compound, method, result
Ga0.75In0.25Sb/AlSb heterostructure on a (001) In0.125Al0.875Sb substrate, HSE06+SOC, E_c(AlSb) - E_c(Ga0.75In0.25Sb) 0.676 eV; E_v(Ga0.75In0.25Sb) - E_v(AlSb) 0.464 eV; calculated band gap of Ga0.75In0.25Sb 0.323 eV; calculated band gap of AlSb 1.46 eV
In0.25Ga0.75As0.1875P0.8125/GaP0.5As0.5 heterostructure on a (110) GaAs0.1875P0.8125 substrate, HSE06+SOC, E_c(GaP0.5As0.5) - E_c(In0.25Ga0.75As0.1875P0.8125) 0.200 eV; E_v(In0.25Ga0.75As0.1875P0.8125) - E_v(GaP0.5As0.5) -0.0829 eV; calculated band gap of In0.25Ga0.75As0.1875P0.8125 1.73 eV; calculated band gap of GaP0.5As0.5 1.84 eV
Ga0.9375In0.0625As/Al0.4375Ga0.5625As0.8125Sb0.1875 heterostructure on a (001) GaAs substrate, HSE06+SOC, E_c(Al0.4375Ga0.5625As0.8125Sb0.1875) - E_c(Ga0.9375In0.0625As) 0.394 eV; E_v(Ga0.9375In0.0625As) - E_v(Al0.4375Ga0.5625As0.8125Sb0.1875) -0.0399 eV; calculated band gap of Ga0.9375In0.0625As 1.19 eV; calculated band gap of Al0.4375Ga0.5625As0.8125Sb0.1875 1.55 eV
InAs0.875P0.125/In0.9375Ga0.0625P on InP(001), HSE06+SOC, E_c(In0.9375Ga0.0625P) - E_c(InAs0.875P0.125) 0.410 eV; E_v(InAs0.875P0.125) - E_v(In0.9375Ga0.0625P) 0.508 eV; calculated band gap of InAs0.875P0.125 0.447 eV; calculated band gap of In0.9375Ga0.0625P 1.36 eV
β-Ga1.75Al0.25O3/β-Al0.5In0.25Ga1.25O3 heterostructure on a (−201) β-Ga2O3 substrate, a dielectric-dependent hybrid+SOC, E_c(β-Al0.5In0.25Ga1.25O3) - E_c(β-Ga1.75Al0.25O3) 0.0961 eV; calculated band gap of β-Ga1.75Al0.25O3 5.25 eV; calculated band gap of β-Al0.5In0.25Ga1.25O3 5.18 eV
ZnS0.0625Se0.8125Te0.125/ZnSe0.9375S0.0625 heterostructure on a (110) ZnS0.0625Se0.8125Te0.125 substrate, HSE06+SOC, E_c(ZnSe0.9375S0.0625) - E_c(ZnS0.0625Se0.8125Te0.125) -0.0503 eV; E_v(ZnS0.0625Se0.8125Te0.125) - E_v(ZnSe0.9375S0.0625) 0.242 eV; calculated band gap of ZnS0.0625Se0.8125Te0.125 2.07 eV; calculated band gap of ZnSe0.9375S0.0625 2.26 eV
InP0.625As0.375/Al0.3125In0.6875P heterostructure on a (001) InP substrate, HSE06+SOC, E_c(Al0.3125In0.6875P) - E_c(InP0.625As0.375) 0.591 eV; E_v(InP0.625As0.375) - E_v(Al0.3125In0.6875P) 0.288 eV; calculated band gap of InP0.625As0.375 0.956 eV; calculated band gap of Al0.3125In0.6875P 1.83 eV
Al0.1875Ga0.8125N/GaN on Al0.5Ga0.5N(0001), HSE06+SOC, E_c(GaN) - E_c(Al0.1875Ga0.8125N) -0.205 eV; calculated band gap of Al0.1875Ga0.8125N 3.65 eV; calculated band gap of GaN 3.29 eV
Cd0.6875Zn0.3125Se/Cd0.6875Mg0.3125S0.375Se0.625 heterostructure on a (001) InP substrate, HSE06+SOC, E_c(Cd0.6875Mg0.3125S0.375Se0.625) - E_c(Cd0.6875Zn0.3125Se) 0.191 eV; E_v(Cd0.6875Zn0.3125Se) - E_v(Cd0.6875Mg0.3125S0.375Se0.625) 0.399 eV; calculated band gap of Cd0.6875Zn0.3125Se 1.56 eV; calculated band gap of Cd0.6875Mg0.3125S0.375Se0.625 2.15 eV
InSb/Al0.0625In0.9375Sb heterostructure on a (001) Al0.0625In0.9375Sb substrate, HSE06+SOC, E_c(Al0.0625In0.9375Sb) - E_c(InSb) 0.0629 eV; E_v(InSb) - E_v(Al0.0625In0.9375Sb) 0.0415 eV; calculated band gap of InSb 0.0889 eV; calculated band gap of Al0.0625In0.9375Sb 0.193 eV
In0.25Al0.0625Ga0.6875As0.1875Sb0.8125/In0.25Al0.0625Ga0.6875Sb heterostructure on a (001) GaSb substrate, HSE06+SOC, E_c(In0.25Al0.0625Ga0.6875Sb) - E_c(In0.25Al0.0625Ga0.6875As0.1875Sb0.8125) 0.208 eV; E_v(In0.25Al0.0625Ga0.6875As0.1875Sb0.8125) - E_v(In0.25Al0.0625Ga0.6875Sb) -0.136 eV; calculated band gap of In0.25Al0.0625Ga0.6875As0.1875Sb0.8125 0.413 eV; calculated band gap of In0.25Al0.0625Ga0.6875Sb 0.484 eV
In0.5Ga0.5P/In0.125Al0.3125Ga0.5625As0.8125P0.1875 on GaAs(001), HSE06+SOC, E_c(In0.125Al0.3125Ga0.5625As0.8125P0.1875) - E_c(In0.5Ga0.5P) 0.0861 eV; E_v(In0.5Ga0.5P) - E_v(In0.125Al0.3125Ga0.5625As0.8125P0.1875) -0.260 eV; calculated band gap of In0.5Ga0.5P 1.94 eV; calculated band gap of In0.125Al0.3125Ga0.5625As0.8125P0.1875 1.77 eV